Simulation summary

According to PBEsol, the palladium impurity atom on the (100) facet of cubic Cu (copper) (space group Fm-3m, #225) (unreconstructed vicinal (9 -1 1) surface, steps along [011], terrace width 11.4 Å, one Pd per 7.6 Å of step length, relative to Pd substituting for a surface-layer Cu atom at the terrace center) (remark: not checked against measurements) has a substitutional site energy at a step-edge Cu position of 0.00 eV, a relative energy of the solute on a first-layer Cu lattice site at the base of the step of -0.09 eV, a site energy of the solute adsorbed at the step, with a bulk reservoir for the extra copper atom of 0.42 eV and a site energy as a terrace adatom (extra Cu atom referenced to the bulk) of 0.92 eV. According to ωB97M-V/SMD//B3LYP-D4, the aqueous cleavage of the Si-C bond of SiF3-CH=CH2 (a cluster model of a low-k film, as made or after a plasma) by F⁻ (3 additional explicit H₂O, etchant at 1 mol L⁻¹, associative reaction path) (remark: this method missed its lab check) has an electronic energy of the reactant complex relative to the isolated reactants of -22.3 kJ mol⁻¹, a first-intermediate (adduct) electronic energy relative to the free reactants of -84.3 kJ mol⁻¹, an E$_{el}$(TS2, Si–O forming) − E$_{el}$(separated reactants) of -62.8 kJ mol⁻¹, an electronic energy ΔE of intermediate 2 (adduct) referenced to the free reactants of -76.4 kJ mol⁻¹, an electronic energy of TS3 (Si–C bond cleavage and H transfer) relative to separated reactants of 30.5 kJ mol⁻¹ and an E$_{el}$(product complex) − E$_{el}$(separated reactants) of -179.3 kJ mol⁻¹. According to r²SCAN, the Pt–Li complex ($\mathrm{Pt_{Si}}$–$\mathrm{Li_{i}}$) in Si (elemental silicon) (charge 0, Cs but nearly C3v symmetry, atom: the defect's Li, with 9 Si and 1 Pt as neighbours) (remark: the ground state's spin is unsure; may depend on the cell's size and k-points) has an Einstein frequency along the stiffest axis (all other atoms fixed) of 447 1/cm, a middle principal Einstein frequency of the atom with the rest of the lattice held fixed of 407 1/cm and a single-atom vibrational frequency in the softest direction with all other atoms frozen of 398 1/cm. According to HISS + one-dimensional multiphonon theory with HSE06 coupling, the F–H complex ($\mathrm{F_{O}}$–$\mathrm{H_{i}}$) in HfZrO$_4$ (hafnium zirconate) (space group Pc, #7) (1Hf+2Zr-coordinated O site (mean 2.11 Å), net spin polarization 0 μB in the +2 charge state and 1 μB in the +1 charge state) (remark: one charge is never the lowest (negative U); the pair isn't bound at some charges; from an extrapolated curve; near or past the s-wave limit, so it only shows fast capture; such values missed their lab check badly, and real capture can be far faster) has an electron capture cross-section σ$_n$ at 300 K via direct multiphonon emission, defect charge q = +2 before capture of 4.5e-13 cm².